Simulation summary

| Compound | Symmetry | Case | Functional | Remark | Result |
|---|---|---|---|---|---|
| tetragonal-phase (P4mm) BaTiO3(001) with SrO-terminated SrRuO3(001) top and bottom contacts shorted together | - | 25 cation planes thick, ending in TiO2, cubic perovskite SrRuO3 strained to fit the film, abrupt single-domain model, planes counted from the interface that the polarization points away from | r2SCAN+rVV10 | not checked against measurements | out-of-plane polar cation-anion offset in cation plane 25 0.07 Å |
| NH2NH(ads) → NH2N(ads) + H(ads) on the Ru(10-15) surface | - | - | RPBE//rev-vdW-DF2 | not checked against measurements | reaction energy (each species adsorbed separately) 0.03 eV |
| amorphous indium gallium zinc oxide with an atomic ratio of In:Ga:Zn = 10:1:1 | - | O atom (bonded to 2 In and 1 Ga; 2.78 Å from the defect) at an O vacancy holding two H (charge 0; as two H on metals; the missing O was bonded to 3 In and 1 Zn; nearest metals In at 2.1 Å, In at 2.2 Å, Zn at 2.3 Å, In at 3.1 Å and In at 3.2 Å) | r2SCAN | such values missed their lab check; a learned potential made the glass | quadrupole coupling C_Q of ¹⁷O 4.48 MHz; field-gradient asymmetry η 0.52 |
| C dangling bond (backed by three Si) with added H near the interface of nitrided SiO2 on the polar faces of 4H-SiC | - | 1.0 Å into the 4H-SiC from interface 2, the C face, (000-1), of 4H-SiC against nitrided SiO2 | HSE06 | one site in one model; a lower structure may be missing; this method missed its lab check | passivation reaction energy (negative if exothermic) exchanging atoms with H2 molecules (Fermi level at mid-gap of 4H-SiC) -2.05 eV |
| cubic Al3Li | No. 221 | Al self-interstitial, having pushed one Li off its site | LAK + defect scattering theory | not checked against measurements; less reliable, as a host atom has left its site | residual resistivity in the dilute limit 4.53 μΩ cm per at.% |
| loss of one H atom from adsorbed HCOOH to the Mo(110) surface, leaving HCOO* and H*, at an oxygen precoverage of 6.2 atoms per nm² | - | 1.12 nm² cell | harmonic transition-state theory on r2SCAN+rVV10//rev-vdW-DF2 | the same calculation in rev-vdW-DF2 missed its lab check on clean surfaces' barriers; the barrier may be too high, as the path starts above the reactants' lowest state; any barrier to entering the layer is left out | log10 of the reaction probability per collision from the gas (300 °C, if the layer doesn't block it) 0.0 |
| gaseous ScMe | - | name: methylscandium | PBE0-D3(BJ)//ωB97X-D3(BJ) | - | electronic energy of the triplet relative to the singlet 0.09 eV |
| the reaction cyclo[CCHCHCHCHCH]* → CHCHCHCHCHC* on Si-terminated C49-TiSi2(021) (axes a < c < b) | - | - | RPBE//rev-vdW-DF2 | not checked against measurements | reaction energy (each species adsorbed separately) 0.85 eV |